Computed values

PBE0-D3(BJ)//ωB97X-D3(BJ) run on production of NCO⁻ plus Hf(NCO) by dissociative attachment of a free electron to vapor-phase Hf(NCO)₂ (remark: not checked against measurements) finished: thermochemical threshold at 0 K = 1.96 eV
PBE0-D3(BJ)//ωB97X-D3(BJ) run on gas-phase dissociative ionization e⁻ + GaCl2(SMe) → GaCl(SMe)⁺ + Cl + 2 e⁻ (remark: not checked against measurements) finished: thermochemical threshold at 0 K = 11.56 eV
r2SCAN-D4//ωB97X-D3(BJ) run on e + CHBr₃ → Br + CHBr₂+ + 2e (dissociative ionization, gas phase) finished: thermochemical threshold at 0 K = 10.52 eV
PBE0-D3(BJ)//ωB97X-D3(BJ) run on the gas-phase dissociative ionization e⁻ + GeMe2Et → GeMeEt + CH3⁺ + 2 e⁻ (remark: not checked against measurements) finished: thermochemical threshold at 0 K = 12.12 eV
ωB97M-V//ωB97X-D3(BJ) run on dissociative electron capture by Ir(OH) in the gas phase to form Ir⁻ and OH (remark: not checked against measurements) finished: thermochemical threshold at 0 K = 1.96 eV
r2SCAN-D4//ωB97X-D3(BJ) run on the gas-phase dissociative electron attachment e⁻ + V(O)H3 → V(O)H2 + H⁻ (remark: not checked against measurements) finished: thermochemical threshold at 0 K = 1.58 eV
B2GP-PLYP-D3(BJ)//ωB97X-D3(BJ) run on the gas-phase ion-pair formation e⁻ + [InH3]2 → InH3⁺ (as loosely held pieces) + InH3⁻ + e⁻ (remark: not checked against measurements) finished: thermochemical threshold at 0 K = 10.02 eV
PBE0-D3(BJ)//ωB97X-D3(BJ) run on gas-phase ion-pair dissociation e⁻ + GaH₃(PH₃) → GaH₂(PH₃)⁺ + H⁻ + e⁻ (remark: not checked against measurements) finished: thermochemical threshold at 0 K = 8.65 eV
B2GP-PLYP-D3(BJ)//ωB97X-D3(BJ) run on the gas-phase dissociative ionization e⁻ + GeCl3(NCO) → GeCl3 + NCO⁺ + 2 e⁻ (remark: not checked against measurements) finished: thermochemical threshold at 0 K = 15.75 eV
B2GP-PLYP-D3(BJ)//ωB97X-D3(BJ) run on the gas-phase dissociative ionization e⁻ + SnF(dmamp) → SnF⁺ + dmamp + 2 e⁻, dmamp: 1-dimethylamino-2-methyl-2-propoxo (remark: not checked against measurements) finished: thermochemical threshold at 0 K = 11.76 eV
ωB97M-V//ωB97X-D3(BJ) run on gas-phase ion-pair formation e⁻ + Rh(hfac) → Rh⁺ + hfac⁻ + e⁻, hfac: hexafluoroacetylacetonato (remark: not checked against measurements; a ground state's spin is unsure; an atom's spin-orbit lowering may be too small) finished: thermochemical threshold at 0 K = 6.96 eV
ωB97M-V//ωB97X-D3(BJ) run on gas-phase ion-pair formation e⁻ + PHMe → PH⁻ + CH3⁺ + e⁻ (remark: not checked against measurements) finished: thermochemical threshold at 0 K = 11.63 eV
PBE0-D3(BJ)//ωB97X-D3(BJ) run on gas-phase ion-pair formation e⁻ + RuMe(CO)2 → Ru(CO)2⁺ + CH3⁻ + e⁻ (remark: not checked against measurements) finished: thermochemical threshold at 0 K = 9.75 eV
r2SCAN-D4//ωB97X-D3(BJ) run on gas-phase dissociative electron attachment e⁻ + Se(NMe2)(OH) → Se(NMe2)⁻ + OH (remark: not checked against measurements) finished: thermochemical threshold at 0 K = 1.13 eV
PBE0-D3(BJ)//ωB97X-D3(BJ) run on gas-phase DEA reaction HfCl₂Br + e⁻ → HfClBr + Cl⁻ (remark: not checked against measurements) finished: thermochemical threshold at 0 K = 1.71 eV
r2SCAN-D4//ωB97X-D3(BJ) run on gas-phase dissociative ionization e⁻ + Se(SiMe3)F → SeF + SiMe3⁺ + 2 e⁻ (remark: not checked against measurements) finished: thermochemical threshold at 0 K = 9.54 eV
r2SCAN-D4//ωB97X-D3(BJ) run on Cl-loss channel forming MoCl(CO)₂⁻ in DEA to gaseous MoCl₂(CO)₂ (remark: not checked against measurements) finished: thermochemical threshold at 0 K = 1.66 eV
CCSD(T)//ωB97X-D3(BJ) run on gas-phase dissociative electron attachment e⁻ + V(O)Me3 → V(O)Me2 + CH3⁻ (remark: not checked against measurements; some of this molecule's thresholds have a large triples correction) finished: thermochemical threshold at 0 K = 2.56 eV
B2GP-PLYP-D3(BJ)//ωB97X-D3(BJ) run on gas-phase dissociative ionization e⁻ + PCl2(NHtBu) → PCl2⁺ + NHtBu + 2 e⁻ (remark: not checked against measurements) finished: thermochemical threshold at 0 K = 11.89 eV
PBE0-D3(BJ)//ωB97X-D3(BJ) run on process BeBr(g) + e⁻ → Be(g) + Br⁺(g) + 2e⁻ (remark: not checked against measurements) finished: thermochemical threshold at 0 K = 15.18 eV
B2GP-PLYP-D3(BJ)//ωB97X-D3(BJ) run on the gas-phase dissociative ionization e⁻ + Hdmpd → dmpd + H⁺ + 2 e⁻, parent molecule: 2,4-dimethyl-1,3-pentadiene, dmpd: 2,4-dimethylpentadienyl radical (remark: this method's mean absolute error is over its lab check's limit; spin-contaminated) finished: thermochemical threshold at 0 K = 17.14 eV
r2SCAN-D4//ωB97X-D3(BJ) run on the gas-phase dissociative electron attachment e⁻ + Re(OH)3 → Re(OH)2 + OH⁻ (remark: not checked against measurements; includes a large, rough spin-orbit shift; a ground state's spin is unsure) finished: thermochemical threshold at 0 K = 2.75 eV
PBE0-D3(BJ)//ωB97X-D3(BJ) run on e + MoOCl → O + MoCl+ + 2e (dissociative ionization, gas phase) (remark: not checked against measurements) finished: thermochemical threshold at 0 K = 14.10 eV
CCSD(T)//ωB97X-D3(BJ) run on gas-phase dissociative electron attachment e⁻ + BBr3(OMe2) → BBr3⁻ + Me2O (remark: not checked against measurements) finished: thermochemical threshold at 0 K = -0.28 eV